DFT results

Crystal, Space group, Method, Result
Cu(AsF₆)₂, No. 2, r²SCAN+rVV10, electron density of states mass 28 m_e; effective density of conduction states at 300 K 3.7e+21 per cm³; distance to the next conduction band of its spin 2.69 eV; hole mass 33 m_e; hole mass within layers 23 m_e; hole density of states mass 17 m_e
lacunar spinel AlV₄S₈, No. 216, DFT-HSE06, electron density of states mass 0.66 m_e; effective density of conduction states at 300 K 1.3e+19 per cm³; hole mass 1.5 m_e; hole density of states mass 2.9 m_e; effective density of valence states at 300 K 1.2e+20 per cm³
Sr2GdWO6, C2/m, r²SCAN+U, electron density of states mass 2.1 m_e; effective density of conduction states at 300 K 7.6e+19 per cm³; distance to the next conduction band of its spin 0.17 eV; hole mass 4.4 m_e; hole density of states mass 7.5 m_e; effective density of valence states at 300 K 5.2e+20 per cm³
RbLiNpS₃, No. 63, r²SCAN+rVV10, electron density of states mass 10 m_e; effective density of conduction states at 300 K 8.1e+20 per cm³; distance to the next conduction band of its spin 0.00 eV; hole mass 4.8 m_e; hole density of states mass 6.1 m_e; effective density of valence states at 300 K 3.8e+20 per cm³
CuV2Te2O10, P-1, DFT-r2SCAN, electron density of states mass 9.9 m_e; effective density of conduction states at 300 K 7.8e+20 per cm³; distance to the next conduction band of its spin 0.70 eV; hole mass 13 m_e; hole density of states mass 8.6 m_e; effective density of valence states at 300 K 6.3e+20 per cm³
CsInP₂O₇, No. 14, DFT-r2SCAN, electron density of states mass 0.50 m_e; effective density of conduction states at 300 K 9e+18 per cm³; distance to the next conduction band 1.06 eV; hole mass 5.8 m_e; hole density of states mass 5.4 m_e; effective density of valence states at 300 K 3.2e+20 per cm³
SrCuInSe₃, No. 11, r²SCAN+rVV10, electron density of states mass 0.18 m_e; effective density of conduction states at 300 K 2e+18 per cm³; distance to the next conduction band 0.38 eV; hole mass 1.0 m_e; hole density of states mass 4.0 m_e; effective density of valence states at 300 K 2e+20 per cm³
Li3Y3PaS8, R-3m, DFT-r2SCAN, electron density of states mass 0.50 m_e; effective density of conduction states at 300 K 8.9e+18 per cm³; distance to the next conduction band of its spin 0.04 eV; distance to the conduction bottom of the other spin 0.09 eV; hole mass 32 m_e; hole density of states mass 8.8 m_e
Tl₂Ag₂UTe₄, No. 12, r²SCAN+rVV10, electron density of states mass 4.6 m_e; effective density of conduction states at 300 K 2.5e+20 per cm³; distance to the next conduction band of its spin 0.19 eV; hole mass 1.5 m_e; hole density of states mass 2.3 m_e; effective density of valence states at 300 K 8.7e+19 per cm³
Na5MoO4N, Cmcm, DFT-r2SCAN, electron density of states mass 3.9 m_e; effective density of conduction states at 300 K 2e+20 per cm³; distance to the next conduction band 0.11 eV; hole mass 14 m_e; hole density of states mass 11 m_e; effective density of valence states at 300 K 8.8e+20 per cm³
V3O5, P2/c, r²SCAN+U, electron density of states mass 7.9 m_e; effective density of conduction states at 300 K 5.6e+20 per cm³; distance to the next conduction band of its spin 0.00 eV; distance to the conduction bottom of the other spin 0.82 eV; hole mass 3.3 m_e; hole density of states mass 2.7 m_e
CuInHfSe3, P21/m, DFT-r2SCAN, electron density of states mass 1.1 m_e; effective density of conduction states at 300 K 2.9e+19 per cm³; distance to the next conduction band 0.15 eV; hole mass 1.4 m_e; hole density of states mass 3.3 m_e; effective density of valence states at 300 K 1.5e+20 per cm³
CsNa₃Li₁₂Ge₄O₁₆, No. 87, DFT-r2SCAN, electron density of states mass 0.50 m_e; effective density of conduction states at 300 K 9e+18 per cm³; distance to the next conduction band 1.51 eV; hole mass 4.4 m_e; hole density of states mass 5.6 m_e; effective density of valence states at 300 K 3.3e+20 per cm³
LiPbMnO₄, No. 74, r²SCAN+U, electron density of states mass 0.42 m_e; effective density of conduction states at 300 K 6.7e+18 per cm³; distance to the next conduction band of its spin 1.19 eV; hole mass 2.5 m_e; hole density of states mass 3.8 m_e; effective density of valence states at 300 K 1.9e+20 per cm³
C2H16B9N, P21, r²SCAN+rVV10, electron density of states mass 2.2 m_e; effective density of conduction states at 300 K 8.1e+19 per cm³; distance to the next conduction band 0.17 eV; hole mass 4.6 m_e; hole density of states mass 5.6 m_e; effective density of valence states at 300 K 3.3e+20 per cm³
K₄SrPu₃O₁₂, No. 229, DFT-r2SCAN, electron density of states mass 9.7 m_e; effective density of conduction states at 300 K 7.6e+20 per cm³; distance to the next conduction band of its spin 0.00 eV; distance to the conduction bottom of the other spin 1.07 eV; hole mass 1.4 m_e; hole density of states mass 1.3 m_e